| Formula | System | Method | Remark | CTL (+1/0) relative to the m-ZrO₂ VBM [eV] |
|---|---|---|---|---|
| hydrogen interstitial near the interface between monoclinic ZrO₂(001) and amorphous SiO₂ | 0.4 Å from interface 1 in a-SiO₂, bonded to 1 O for q = +1 and to 2 Zr for q = -1 | TASK | one site in one model; a metastable level in HSE06; the H stays a proton, with its electrons on the stack's own atoms; the same calculation in HSE06 missed its lab check | 4.73 |